Computed values

rhodium sesquioxide(II), (010) facet, 5.2 Å thin film | r2SCAN+SOC | work function φ: 5.50 eV
Pd3AuIn(100) [Cmcm], 6.9 Å thin film | GGA-PBEsol | work function φ: 4.99 eV
RuCuAl4, (100) thin film, roughly 12 Å in thickness, outermost Al sites occupied by Ga | r²SCAN | work function φ: 4.38 eV
HfTa2C2(010) [Immm], 6.5 Å thin film | GGA-PBEsol | work function φ: 3.78 eV
LaPdAuAg(11-20) [R3m], 11.5 Å thin film | GGA-PBEsol | work function φ: 3.89 eV
RhSn2(101) [I4/mcm], 6.4 Å thin film | rev-vdW-DF2 | work function φ: 4.49 eV
Ni2AuIn4(10-11) [R-3m], 7.2 Å thin film | DFT-LDA | work function φ: 4.18 eV
Mg2NiSi(10-10) [P6_3/mmc], 7.1 Å thin film | HSE (remark: doubtful) | work function φ: 3.54 eV
Sc2Au3In(10-10) [P-3m1], 8.2 Å thin film | GGA-PBEsol | work function φ: 4.00 eV
Sr4ZnIn, (110) thin film, roughly 8 Å in thickness, outermost In sites occupied by Al | HSE12+SOC | work function φ: 2.83 eV
NbRhAu(110) [I4mm], 11.9 Å thin film | mBEEF | work function φ: 4.96 eV
BaLaSi2(100) [Cmcm], 11.4 Å thin film | HSE | work function φ: 3.00 eV